Compound & Symmetry & Functional & Result \\
\hline
tetragonal AlRu$_2$Si & P4/mmm & PET-OMAD-S (machine-learned potential) & shear modulus (Hill average) 109.9 GPa; Young's modulus (Hill average) 282.8 GPa; elastic constant C11 384.3 GPa; elastic constant C12 145.5 GPa; elastic constant C13 144.8 GPa; elastic constant C33 353.2 GPa \\
monoclinic BiIrP & P2$_1$/c & PET-OMat-S (machine-learned potential) & shear modulus (Hill average) 70.12 GPa; Young's modulus (Hill average) 177.9 GPa; Poisson's ratio (Hill average) 0.269; longitudinal speed of sound in a polycrystal 4.338 km/s; transverse speed of sound in a polycrystal 2.439 km/s; elastic Debye temperature 296.2 K \\